| Crystal | System | Method | Remark | Result |
|---|---|---|---|---|
| methylated amorphous SiO2 (a model of SiOCH), with 2.8 Si-CH3 and 1.4 OH per nm² | 1-octanethiol adsorbed, 2.90 nm² cell | transition-state theory on r2SCAN+rVV10 | not checked against measurements; one patch of a glass that a learned potential made; the slab may have a lower form | Arrhenius desorption activation energy of the intact molecule at 250 °C 0.77 eV; log10 of the desorption prefactor of the molecularly adsorbed species in s⁻¹ at 250 °C 18.7; log10 k_des (k_des in s⁻¹) for desorption of the intact molecule at 150 °C 9.5; log10 k_des (k_des in s⁻¹) for desorption of the intact molecule at 250 °C 11.3; log10 k_des (k_des in s⁻¹) for desorption of the intact molecule at 350 °C 12.5 |
| amorphous Si3N4 with 4.3 NH2 and 4.3 NH per nm² | (cyclopentadienyl)tris(dimethylamido)hafnium adsorbed on a full inhibitor layer of benzenethiol (bound by PhSH + NH2* → C6H5S* + NH3; 3.4 per nm²), less one molecule per cell,, 1.16 nm² cell | transition-state theory on HSE06-D3(BJ)//r2SCAN+rVV10 | not checked against measurements; one patch of a glass that a learned potential made; the slab has a lower form; with estimated vibrations | Arrhenius desorption activation energy of the intact molecule at 250 °C 0.80 eV; log10 k_des (k_des in s⁻¹) for desorption of the intact molecule at 150 °C 9.5; log10 k_des (k_des in s⁻¹) for desorption of the intact molecule at 250 °C 11.4; log10 k_des (k_des in s⁻¹) for desorption of the intact molecule at 350 °C 12.6 |
| bare (110) face of tungsten | Mo(CO)6 adsorbed on a full inhibitor layer of 3-hexyne (bound by hexyne → C6H9* + ½ H2; 3.4 per nm²), less one molecule per cell,, 1.48 nm² cell | transition-state theory on optB88-vdW//r2SCAN+rVV10 | not checked against measurements; the adsorbed molecule has taken so much charge that it has all but reacted; with estimated vibrations | Arrhenius desorption activation energy of the intact molecule at 250 °C 3.19 eV; log10 k_des (k_des in s⁻¹) for desorption of the intact molecule at 150 °C -18.5; log10 k_des (k_des in s⁻¹) for desorption of the intact molecule at 250 °C -11.2; log10 k_des (k_des in s⁻¹) for desorption of the intact molecule at 350 °C -6.3 |